[HSE06 ΔSCF on r2SCAN+rVV10 geometries] bare β-Si3N4(0001), F atom (in C4F5; bonded to C; F-C 1.29 Å; one of 3 alike) of reacted octafluorocyclobutane (split into C4F5 (on N and Si) and 3 × F (on Si)), coverage 0.67 per nm² (remark: not checked against measurements; the surface is metastable, as it has a lower form; other products may be lower): ΔBE(F 1s) vs. F bonded to C in C4F8(g) = -0.67 eV
[HSE06] MgZn3Se4 in P-43m, no. 215, substitutional C impurity at the Se site, atomically ordered alloy: FWHM at 300 K of the luminescence from hole capture by a centre of charge -2 = 0.40 eV
[PBEsol on r2SCAN+rVV10 geometries] free-standing (0001) film of 6 cation layers cut from hexagonal (P-3m1) La2O3, indexed on a 3.9 × 3.9 × 6.1 Å cell, 2×2 cell, bare, doped with 1 Hf for La and 1 N for O per 53 Å² cell, dopants in the outermost cation layer (remark: not checked against measurements; includes a lasting rearrangement of the host): solution energy (taking up monoclinic HfO2 and NH3 and giving off hexagonal La2O3 and H2O) = 2.566 eV per Hf, vacuum-level offset of the doped film minus that of the undoped film (dopant-side face relative to the opposite face) = -0.42 eV
[PBEsol ΔSCF on r2SCAN+rVV10 geometries] clean Co(0001) surface, C atom (bonded to H, 2 C and Ru; C-C 1.42 Å, C-Ru 2.20 Å; one of 6 alike) of intact adsorbed (benzene)(1,3-cyclohexadiene)ruthenium, areal coverage of 1.19 per square nanometer (remark: its lab check passed, but had no case like this; partly dissociated, with a bond stretched by over 18%; a charge-transfer final state, so the main line may lie higher): BE(C 1s) relative to the Fermi edge with single-line experimental calibration = 285.08 eV